Simulation summary

Within DFT (r2SCAN), Cl substituting for Te in ZnTe in R3m (under +2% of biaxial strain in the (111) plane, 25% Cl) (remark: doubtful) is found to have a total magnetic moment per cell of 0.364 μ_B and a largest atomic spin magnetic moment of 0.036 μ_B.